First-principles data

formula & space group & functional & result \\
\hline
Y$_{2}$Mn$_{2}$Si$_{2}$C & C2/m & r2SCAN meta-GGA & theoretical density 5.12 g/cm^3; E$_{hull}$ (compound itself excluded from the hull) -37 meV/atom; cohesive energy per atom 5.18 eV per atom; density of states at the Fermi level 0.46 per eV per atom \\
Li$_{2}$CoO$_{2}$ & P$\bar{3}$m1 & r2SCAN+U & magnetization M 0.00 μB/atom \\
Ag$_{2}$MgSiS$_{4}$ & I$\bar{4}$2m & r2SCAN+rVV10 & atomic volume 21.4 Å³ per atom \\
RhSbS & P2$_{1}$3 & r2SCAN+rVV10 & magnetization M 0.00 μB/atom \\
SnV$_{4}$O$_{12}$ & P$\bar{1}$ & r2SCAN+rVV10 & computed smallest direct gap 2.52 eV \\
CdBe$_{2}$Se$_{3}$ & Fdd2 & strained cells' stresses (r2SCAN+rVV10) & P-wave modulus (AMSET input) 117 GPa \\
TaBr4Cl & P-1 & HSE06 with spin-orbit coupling & energy gap E$_{g}$ from HSE06 with spin-orbit interaction 2.94 eV; signed inversion gap at the HSE06 level (positive if normal, negative if inverted) 3.09 eV; HSE06 topological band gap 0.00 eV \\
Ti$_{3}$Fe & Immm & r2SCAN meta-GGA & enthalpy of formation -0.08 eV per atom \\
CsCl-type YAu & - & r2SCAN+rVV10 & enthalpy of formation -0.90 eV per atom \\
PbZrO$_{4}$ & P$\bar{4}$2$_{1}$m & r2SCAN+rVV10 & atomic volume 12.3 Å³ per atom \\
MgSb$_{4}$Te$_{7}$ & P$\bar{3}$m1 & derived from AMSET without the carriers' screening of phonons (r2SCAN's bands fitted to HSE06's, with spin-orbit coupling), and from the phonons' Boltzmann equation (r2SCAN+rVV10) & peak p-type ZT at 900 K with the lattice thermal conductivity scaled from 300 K 0.495 \\
Sc$_{3}$PdGa$_{3}$ & Cmcm & r2SCAN meta-GGA & shear modulus 38 GPa; modulus of elasticity 100 GPa \\